Simulation summary

Mg$_2$Cd$_2$HgTe$_5$ (magnesium cadmium mercury telluride) [Cm], -1% biaxial strain in the (001) plane by HSE06 => theoretical band gap 1.8 eV
Co-Ru compound Co$_8$Ru [I4/mmm] by HSE12s (remark: doubtful: the cell isn't fully relaxed) => theoretical band gap 0.0 eV
Ti-Nb-Pd compound TiNbPd$_8$ [P4/m], at 6 GPa by HISS => theoretical band gap 0.0 eV
Sc$_2$AsSe [Pmmn] by HSE06 => theoretical band gap 0.0 eV